First-principles data

[r²SCAN+U] NaVO2 (No. 12): E_above_hull = 0.0 meV/atom, density = 4.21 g/cm3